formula & case & functional & remark & Bader atomic charge of the Cu atom taking part in the reaction, at the transition state [e] & Bader atomic charge of the Hf atom taking part in the reaction, at the transition state [e] \\
\hline
Cu (111), bare & reaction [C4H10N]* + Hf(NMe2)4 → NMe2* + [C4H10N]Hf(NMe2)3 (Hf(NMe2)4 = tetrakis(dimethylamido)hafnium) at a full inhibitor layer of butylamine (bound by BuNH2 → C4H10N* + ½ H2; 6.1 per nm²), less one molecule per cell,, 1.48 nm² cell & r²SCAN+rVV10 & an inhibitor lifts off the surface, over an unknown barrier; includes a rearrangement of the surface & -0.04 & 2.44 \\